Simulation summary

compound, symmetry, system, theory, result
wurtzite GaN, P63mc, "Zn dopant on a Ga site complexed with a F interstitial, charge -1, spin 1/2, about Cs symmetry, nucleus: Ga with 4 N at 1.94 to 1.96 Å, 1.94 Å from the atom with the most spin, mean of 2 alike", HSE06 hybrid DFT, nuclear quadrupole coupling constant (NQCC) of gallium-69 18.9 MHz; electric field gradient asymmetry parameter 0.66; spin density integrated over the atom's Voronoi cell -0.007 electrons; spin-up minus spin-down s occupation in the atom's PAW sphere -0.004 electrons; integrated p spin density inside the atomic PAW sphere -0.010 electrons; d contribution to the site's PAW-sphere spin magnetisation 0.004 electrons
monoclinic Ga2O3, -, "Ge dopant on a Ga site complexed with a N dopant on an O site, charge +1, spin 1/2, on the Ga site with 4 O at a mean 1.84 Å and the O site with 3 Ga at a mean 1.87 Å, about C1 symmetry, nucleus: Ga with 4 O at 1.82 to 1.87 Å, 3.39 Å from the atom with the most spin", DD-PBE0 on HSE06 geometries, nuclear quadrupole coupling constant (NQCC) of gallium-69 -16.7 MHz; spin density integrated over the atom's Voronoi cell -0.001 electrons